Computed values

With VASP (PBEsol with hybrid band edges), we obtain for Cu2O, doped with 10^17.41 cm⁻³ Li, grown at 490 °C with anion share 1 and 10^0 bar of hydrogen, annealed at 490 °C (remark: hydrogen from H2 or its compound with the anion, whichever gives it the lower chemical potential) an acceptor level EA of 0.145 eV.
Calculations on cubic GaN, doped with 10^15 cm⁻³ Mg, grown at 1000 °C with anion share 1 and 10^0 bar of hydrogen, annealed at 1000 °C with VASP (PBEsol with hybrid band edges) (remark: hydrogen from H2 or its compound with the anion, whichever gives it the lower chemical potential) yield an acceptor level EA of 0.127 eV.